Simulation summary

Calculations on Ag<sub>3</sub>SbS<sub>4</sub> (R3c) with r²SCAN yield a formation energy from the elements of -0.05 eV per atom.
Calculations on IrAgF<sub>6</sub> (P4<sub>2</sub>/mcm) with GGA-PBE yield a formation energy from the elements of -1.40 eV per atom.
Calculations on PbMo2O6 (P4/mmm) with r²SCAN yield a formation energy from the elements of -1.94 eV per atom.
With r²SCAN+U, we obtain for Ni<sub>2</sub>Cs<sub>5</sub>Cl<sub>9</sub> (C2/m) a formation energy from the elements of -1.79 eV per atom.
Calculations on Pb2HgF6 (I4/mmm) with r²SCAN+rVV10 yield a formation energy from the elements of -2.27 eV per atom.
With r²SCAN+rVV10, we obtain for K2TiO3 (No. 63) a formation energy from the elements of -2.70 eV per atom. In experiments on it, the formation enthalpy is -1610 kJ/mol.
With r²SCAN, we obtain for SnCuPd (F-43m) a formation energy from the elements of -0.15 eV per atom.
With GGA-PBE, we obtain for GdTeS (Cmce) a formation energy from the elements of -1.54 eV per atom.
With GGA-PBE, we obtain for BaSiH<sub>6</sub> (C2/c) a formation energy from the elements of -0.24 eV per atom.
With r²SCAN+U, we obtain for Cu2MnO5 (Cc) a formation energy from the elements of -1.05 eV per atom.
Calculations on Na3TcCl6 (R-3) with r²SCAN yield a formation energy from the elements of -1.60 eV per atom.
Calculations on InCdAcO<sub>4</sub> (Pnma) with r²SCAN yield a formation energy from the elements of -2.22 eV per atom.